According to hybrid DFT (HSE06), a substitutional tungsten dopant (WSi) in diamond cubic elemental silicon (charge 0, spin 1, about Td symmetry, nucleus: Si with 4 Si at 2.36 Å, 3.88 Å from the atom with the most spin, mean of 12 alike) (remark: the isotropic part lacks core polarization) has a weakest principal silicon-29 hyperfine coupling of -16.1 MHz, a ²⁹Si hyperfine parameter A_2 (principal values ordered by magnitude) of -16.1 MHz and a ²⁹Si A-tensor eigenvalue of greatest magnitude of -19.4 MHz.
According to transition-state theory on optB88-vdW//r2SCAN+rVV10, the reaction O-H* + MoCl5 → O-MoCl4* + HCl at a full inhibitor layer of butyl(dimethylamino)dimethylsilane (bound by SiMe2(nBu)(NMe2) + H* → SiC6H15* + C2H7N; 2.1 per nm²), less one molecule per cell, on a-SiO₂ slab with 4.1 surface OH per nm² (at a gas pressure of 10 Pa, in a 1.45 nm² simulation cell) (remark: not checked against measurements; one patch of a glass that a learned potential made; the slab has a lower form; with estimated vibrations) has an activation energy of the reaction from the adsorbed state, from the local Arrhenius slope at 400 °C of 0.60 eV, a lg(k/s⁻¹) for the reaction starting from the adsorbed state, 400 °C of 7.1, a log10 of the backward rate constant (s⁻¹) at 400 °C of 6.4, an Arrhenius activation energy of the gaseous product's desorption step, 400 °C of 0.30 eV, a log10 of the first-order rate constant for desorption of the gaseous product in s⁻¹ at 400 °C of 12.1 and a log10 of the reaction probability at 400 °C of -3.8.